Calculated properties

the Ni-Pd-Cu-Sn compound NiPdCuSn in F-43m was studied in RPA@r²SCAN, where its energy of mixing from Ni2CuSn and Pd2CuSn in the Fm-3m structure equals 29.62 meV/atom.